Calculated properties

| Crystal | Space group | Theory | Proportion of Rashba-type spin texture at the CB edge calculated with r²SCAN [%] | Fraction of the CBM spin texture along a single axis (r2SCAN) [%] | Overall weight of one spin axis in the CB-edge spin texture with the r2SCAN meta-GGA [%] | Valley splitting Δ_v of the valence band edge at the r²SCAN level [meV] |
|---|---|---|---|---|---|---|
| tetragonal HgCd2BeTe4 | P-4m2 | r2SCAN with spin-orbit coupling | 0.00 | 50 | 50 | 0.000 |